Computed values

cation–anion codoped Pca2₁ HfO$_2$ (Al on 12.5% of cation sites, F on 6.25% of anion sites) (no applied stress, one SQS realization with cell contents Hf$_{28}$Al$_4$O$_{60}$F$_4$) was studied in r²SCAN (remark: a more distorted form of the stress-free polar phase is lower), where its ε$_r$^S (static, mean) equals 22.5, its static dielectric constant along the long a axis at fixed strain equals 18.2, its ε$_b$ at fixed strain (static) equals 22.4 and its polar-axis (c) static dielectric constant, strain-clamped equals 27.0.